Simulation summary

With r2SCAN, we obtain for IrSnGe3 [P3121] a crystal density of 9.36 g/cc, an energy above the lowest-energy combination of other phases of 99 meV per atom, an E_coh per atom of 4.47 eV/atom and a total DOS at the Fermi energy of 0.29 per eV per atom.
Calculations on Y3As2O [P4/nmm] with r2SCAN yield a crystal density of 5.52 g/cc, an energy above the lowest-energy combination of other phases of 100 meV per atom, an E_coh per atom of 5.68 eV/atom and a total DOS at the Fermi energy of 0.22 per eV per atom.
With HSEsol, we obtain for the samarium bismuth oxide Sm3BiO6 [Ia-3] a crystal density of 7.81 g/cc and an energy above the lowest-energy combination of other phases of 22 meV per atom.
Calculations on intermetallic Pt2Cu [C2/m] with r2SCAN+rVV10 yield a crystal density of 17.90 g/cc, an energy above the lowest-energy combination of other phases of 14 meV per atom, an E_coh per atom of 5.59 eV/atom and a total DOS at the Fermi energy of 0.71 per eV per atom.